DFT results

DFT-PBEsol run on Al2Ta3C in P4132, cubic, P_C defect, 1 out of 4 (remark: doubtful) finished: substitution energy = 0.70 eV
DFT (r2SCAN) run on ReUB3 in P63/mmc, hexagonal, Sc_U defect, 1 out of 12 finished: substitution energy = 0.13 eV
PET-OMat-S (machine-learned potential) run on CuYMg4 in Cmmm, orthorhombic, Cd_Mg defect (site 2 of 6), 1 out of 32 finished: substitution energy = -0.33 eV
AM05 run on AlCuRh2 in P4/mmm, tetragonal, Hg_Al defect, 1 out of 8 (remark: doubtful: it includes the strain energy of another functional's geometry) finished: substitution energy = 3.24 eV
hybrid DFT (HSE06) run on MoSTe, Re_Mo defect (8-fold site) in a sheet, 1 out of 12 (remark: doubtful: it includes the strain energy of another functional's geometry) finished: substitution energy = 1.56 eV
DFT (r2SCAN) run on Ni2PdIrSi2 in P4mm, tetragonal, Al_Si defect (next to 1 Ir, 4 Ni and 4 Pd), 1 out of 8 finished: substitution energy = 0.43 eV
hybrid DFT (HSE06) run on Al in P31m, Pb substituting for Al (site 1 of 4), 1 in 54 finished: substitution energy = 1.51 eV
TM run on RbCsTeSe in P3m1, trigonal, Sb_Te defect, 1 out of 9 (remark: doubtful: it includes the strain energy of another functional's geometry) finished: substitution energy = 1.56 eV
DFT (LDA) run on Zr2PS2 in R-3m, rhombohedral, Se_S defect, 1 out of 14 (remark: doubtful: it includes the strain energy of another functional's geometry) finished: substitution energy = 0.50 eV
hybrid DFT (HSE06) run on Ga6NP3As2 in Pm, monoclinic, Si_Ga defect (site 5 of 6), 1 out of 12 (remark: doubtful: it includes the strain energy of another functional's geometry) finished: substitution energy = 0.64 eV
DFT (LDA) run on Al5In3P6As2 in Pm, monoclinic, Hf_In defect (site 2 of 3), 1 out of 6 (remark: doubtful: it includes the strain energy of another functional's geometry) finished: substitution energy = 0.41 eV
rev-vdW-DF2 run on Pt3S2Se2Te2 in P3m1, trigonal, N_Se defect (site 1 of 2), 1 out of 8 finished: substitution energy = 3.29 eV
DFT (r2SCAN) run on CrAgTeF2 in P2/m, monoclinic, S_F defect, 1 out of 12 finished: substitution energy = 3.67 eV
r²SCAN+D3(BJ) run on MoWSSe3 in Pmm2, orthorhombic, Cl_S defect, 1 out of 8 finished: substitution energy = 1.22 eV
vdW-DF2 run on Cu2MgGeTe4 in I-42m, tetragonal, Cd_Cu defect, 1 out of 8 finished: substitution energy = -0.33 eV
DFT-PBEsol run on NiRh4La2As3 in C222, orthorhombic, Ru_Rh defect (site 2 of 3), 1 out of 12 (remark: doubtful: it relaxed to a cell whose proportions differ from the given one's by over 8%) finished: substitution energy = 0.35 eV
hybrid DFT (HSE06) run on iridium oxide in Pa-3, cubic, Co_Ir defect, 1 out of 16 (remark: doubtful: it includes the strain energy of another functional's geometry) finished: substitution energy = -0.71 eV
hybrid DFT (HSE06) run on In3Cu8Ag in P3m1, trigonal, Sn_In defect (next to 3 Ag, 12 Cu and 1 In), 1 out of 9 (remark: doubtful: it includes the strain energy of another functional's geometry) finished: substitution energy = 0.14 eV
PET-OMAD-S (machine-learned potential) run on As8Se3 in R-3m, rhombohedral, S_Se defect (6-fold site), 1 out of 12 (remark: doubtful: it includes the strain energy of another functional's geometry) finished: substitution energy = 0.04 eV
PET-OMat-S (machine-learned potential) run on Ga2Pd4ZrSc in P-6m2, hexagonal, Ag_Pd defect (next to 3 Ga, 4 Pd, 3 Sc and 1 Zr), 1 out of 16 finished: substitution energy = 1.14 eV
DFT (r2SCAN) run on wurtzite-stannite copper zinc silicon selenide, As_Zn defect, 1 out of 4 finished: substitution energy = 2.98 eV
DFT (r2SCAN) run on epsilon-ditungsten carbide, Au_W defect, 1 out of 18 finished: substitution energy = 2.56 eV
DFT (LDA) run on Y4CS3 in I4/mmm, tetragonal, N_S defect (site 1 of 2), 1 out of 12 (remark: doubtful: it includes the strain energy of another functional's geometry) finished: substitution energy = 0.99 eV
DFT (LDA) run on AlZnMg6 in P-6m2, hexagonal, Hg_Al defect, 1 out of 6 (remark: doubtful: it includes the strain energy of another functional's geometry) finished: substitution energy = -1.03 eV